Within ωB97M(2) with measured sublimation enthalpies, the reaction Cu(P(CH3)3)(acac)(g) + 1/2 [Al(N(CH3)2)3]2(g) → Cu(s) + Al(N(CH3)2)2(acac)(g) + P(CH3)3(g) + CH3NCH2(g) + 1/2 H2(g) (acac: acetylacetonate) (remark: the same calculation in ωB97M-V missed its lab check) is found to have a reaction enthalpy at 298 K of 0.57 eV.
the reaction 3 MoH2Cp2(g) + SiCl4(g) + 14 H2(g) → Mo3Si(s) + 15 C2H4(g) + 4 HCl(g) was studied in CCSD(T) with measured sublimation enthalpies and rev-vdW-DF2's formation energy of the solid, where its reaction enthalpy at 298 K equals 1.00 eV.
Within ωB97M-V with measured sublimation enthalpies, the reaction 2 WOCl4(g) + 3/2 Si2H6(g) → W(s) + WO2Cl2(g) + 3 SiCl2(g) + 9/2 H2(g) (remark: this method missed its lab check) is found to have a reaction enthalpy at 298 K of -0.27 eV.
Within ωB97M(2) with measured sublimation enthalpies, the reaction Ru(Me-amd)2(CO)2(g) + 17/2 O2(g) → Ru(s) + 6 CO2(g) + 4 HCN(g) + 7 H2O(g) (Me-amd: N,N'-dimethylacetamidinate) (remark: the same calculation in ωB97M-V missed its lab check) is found to have a reaction enthalpy at 298 K of -32.62 eV.
Within ωB97M-V with measured sublimation enthalpies, the reaction Co(tmeda)Cl2(g) + 2/3 Al(CH3)3(g) → Co(s) + 2/3 AlCl3(g) + CH3N(CH3)CHCHN(CH3)CH3(g) + 2 CH4(g) (tmeda: tetramethylethylenediamine) (remark: this method missed its lab check) is found to have a reaction enthalpy at 298 K of -0.84 eV.
Within ωB97M-V with measured sublimation enthalpies, the reaction MoCl5(g) + 5/4 SiH4(g) → Mo(s) + 5/4 SiCl4(g) + 5/2 H2(g) (remark: this method missed its lab check) is found to have a reaction enthalpy at 298 K of -5.14 eV.
Within ωB97M(2) with measured sublimation enthalpies and rev-vdW-DF2's formation energy of the solid, the reaction 1/2 [ScBr3]2(g) + 5/2 SiH3N(CH3)2(g) → ScSi(s) + 5/2 CH3NCH2(g) + 3/2 SiBr2(g) + 5 H2(g) (remark: the same calculation in ωB97M-V missed its lab check) is found to have a reaction enthalpy at 298 K of 6.84 eV.
Within CCSD(T) with measured sublimation enthalpies and rev-vdW-DF2's formation energy of the solid, the reaction MoF5(g) + 13/2 Si2Cl6(g) → MoSi2(s) + 39/4 SiCl4(g) + 5/4 SiF4(g) is found to have a reaction enthalpy at 298 K of -10.62 eV.
the reaction Ir(EtCp)(cod)(g) + 30 HCOOH(g) → Ir(s) + 45 CO(g) + 51/2 H2(g) + 15 H2O(g) (cod: 1,5-cyclooctadiene) was studied in CCSD(T) with measured sublimation enthalpies, where its reaction enthalpy at 298 K equals 25.76 eV.
deposition of solid Pt from gaseous PtF<sub>6</sub> and CH<sub>3</sub>CH(CH<sub>3</sub>)OH by PtF<sub>6</sub> + 3 CH<sub>3</sub>CH(CH<sub>3</sub>)OH → Pt + 3 CH<sub>3</sub>C(CH<sub>3</sub>)O + 6 HF, with all other species gaseous was studied in ωB97M-V with measured sublimation enthalpies (remark: this method missed its lab check), where its reaction enthalpy at 298 K equals -9.43 eV.
the reaction Rh(C2H4)2Cp(g) + 49/6 O3(g) → Rh(s) + 9 CO2(g) + 13/2 H2O(g) was studied in ωB97M-V with measured sublimation enthalpies (remark: this method missed its lab check), where its reaction enthalpy at 298 K equals -69.98 eV.
the reaction Ti(N(CH3)2)3Cp(g) + 4 SiH3Cl(g) → TiSi2(s) + CpH(g) + 3 CH3NCH2(g) + 2 SiCl2(g) + 7 H2(g) was studied in ωB97M-V with measured sublimation enthalpies and rev-vdW-DF2's formation energy of the solid (remark: this method missed its lab check), where its reaction enthalpy at 298 K equals 5.58 eV.
the reaction Cu(hfac)2(g) + Al(CH3)3(g) → CuAl(s) + 7/4 Hhfac(g) + 3/4 CH3CCH(g) + 3/2 CH3F(g) + 1/2 CO(g) (Hhfac: hexafluoroacetylacetone (enol), hfac: hexafluoroacetylacetonate) was studied in ωB97M-V with measured sublimation enthalpies and rev-vdW-DF2's formation energy of the solid (remark: this method missed its lab check), where its reaction enthalpy at 298 K equals 1.05 eV.
the reaction Ni(CH2CHCH2)2(g) + 17/2 O2(g) → Ni(s) + 6 CO2(g) + 5 H2O(g) was studied in ωB97M-V with measured sublimation enthalpies (remark: this method missed its lab check), where its reaction enthalpy at 298 K equals -38.78 eV.